| Compound | Space group | Case | Theory | Remark | Result |
|---|---|---|---|---|---|
| RuO₄ adsorbed on silicon (100)-(2×1) with one NH₂ and one H on every dimer, the NH₂ groups lined up on the same side of the row | - | coverage 0.85 per nm², reacted: split into RuO (on Si) and 3 × O (on Si), 3 Ru-O bonds opened | RPBE-D3//r²SCAN+rVV10 | not checked against measurements; other products may be lower | reactive adsorption energy from the gas (negative if exothermic) -6.21 eV |
| OH⁻ attack on a SiF₃-OSiH₃ cluster representing SiO₂ with Si–O bond rupture in aqueous medium | - | no further explicit waters, etchant at 1 mol/L, associative path | r²SCAN-D4/SMD//B3LYP-D4 | this method missed its lab check; the change with temperature is unreliable; with so few waters the barrier may be far off | log10 of the Eyring rate per bond in s⁻¹ (80 °C, 1 mol/L of etchant) 0.3 |
| In-Ga-Zn oxide (amorphous, 1:3:2 metal atomic ratio) | - | Ga atom (bonded to 4 O; 3.00 Å from the defect) at interstitial H (charge -1; as a hydroxyl; nearest metals Ga at 2.4 Å, Zn at 2.4 Å, In at 2.7 Å, Ga at 3.0 Å and Ga at 3.0 Å) | r²SCAN | not checked against measurements; a learned potential made the glass; metals trap two of the electrons, and in HSE06 such forms are almost never as stable as charge +1; without the cell's charged background, about 0.2 eV higher per unit of positive charge; with the core hole its sign may differ | initial-state Ga 1s binding-energy shift (relative to its element's mean in the defect-free film) 0.06 eV; initial-state Ga 1s binding-energy shift (relative to the same atom without the defect) 0.02 eV |
| monoclinic HfO2 | P21/c | Sr on Hf's site next to interstitial Cu, charge 0, spin 1/2, about C1 symmetry, nucleus: Cu with 4 O at 1.90 to 1.93 Å and 2 Hf at 2.55 Å, part of the defect and with the most spin | HSE06 | not checked against measurements | quadrupole coupling eQVzz/h of ⁶³Cu 16.0 MHz; field-gradient asymmetry η 0.54 |
| bare α-quartz SiO₂(0001) closed by siloxane bridges | - | etch step (*O)SiF3 + HF(g) → *OH + SiF4(g) (HF breaking the last Si-O back bond; once the site has reacted with 3 HF), 1.44 nm² cell | transition-state theory on HSE06-D3(BJ)//r²SCAN+rVV10 with a ωB97M-V cluster correction | r2SCAN+rVV10 missed its lab check on barriers | log10 of the rate of crossing the barrier in s⁻¹ (from the gas at 1 Torr, per free site, 25 °C) -11.2; log10 of the rate of crossing the barrier in s⁻¹ (from the gas at 1 Torr, per free site, 250 °C) -5.5; log10 of the rate of crossing the barrier in s⁻¹ (from the gas at 1 Torr, per free site, 600 °C) -2.4; log10 of the rate constant of crossing the barrier in s⁻¹ (from the adsorbed state, 25 °C) -4.4; log10 of the rate constant of crossing the barrier in s⁻¹ (from the adsorbed state, 250 °C) 2.7 |
| wurtzite CdS (P63mc) with Al on 1.39% of the Cd sites (2.8×10²⁰ cm⁻³) | - | periodic array of neutral dopants, at the undoped r2SCAN+rVV10 lattice, no spin-orbit coupling | LAK on r²SCAN geometries | not checked against measurements | number of free electrons per dopant 1 |
| single interstitial Co atom in a-WO₃ | - | mean over cells' lowest sites | r²SCAN | not checked against measurements; a learned potential made the glass | transition level above valence band (+3/+2) 0.97 eV |
| O adatom on bare TaC(100) | - | - | transition-state theory on r²SCAN+rVV10 | this method missed its lab check on barriers | rate per path of hopping in the easiest direction (25 °C) 4.3e-10 s⁻¹; rate per path of hopping in the easiest direction (100 °C) 1.2e-05 s⁻¹; rate per path of hopping in the easiest direction (250 °C) 1.3 s⁻¹; rate per path of hopping in the easiest direction (400 °C) 840 s⁻¹ |
| PtAl2 | Fm-3m | K on Al's site, rich limits set by the pure elements or spontaneous vacancies, ignoring other compounds | optB86b-vdW on r²SCAN geometries | not checked against measurements | solution energy (Pt-rich, K from bulk K) 2.19 eV; solution energy (Al-rich, K from bulk K) 3.52 eV |
| gaseous MgCp(OtBu) | - | name: (tert-butoxo)(cyclopentadienyl)magnesium | binary-encounter-Bethe (BEB) theory on G0W0 levels//ωB97X-D3(BJ) | not checked against measurements | total electron-impact ionization cross section at 10 eV 0.472 Å²; total electron-impact ionization cross section at 12 eV 1.61 Å²; total electron-impact ionization cross section at 15 eV 4.54 Å²; total electron-impact ionization cross section at 20 eV 10.8 Å²; total electron-impact ionization cross section at 30 eV 19.7 Å²; total electron-impact ionization cross section at 50 eV 26.9 Å² |
| zirconium diboride | P6/mmm | Cl hopping between interstitial positions | r²SCAN | not checked against measurements | migration barrier for diffusion in three dimensions (without zero-point energy) 1.15 eV; migration barrier for diffusion in three dimensions (with zero-point energy) 1.12 eV |
| the reaction Rh(Me-amd)(CO)2* → Rh(Me-amd)(CO)* + CO* on Rh(111) precovered with 10.2 H per nm² | - | 1.57 nm² cell, Me-amd: N,N'-dimethylacetamidinate | optB88-vdW//rev-vdW-DF2 | the same calculation in rev-vdW-DF2 missed its lab check on clean surfaces' barriers; a ligand is bound by another atom than usual | activation barrier from the adsorbed reactant 0.08 eV |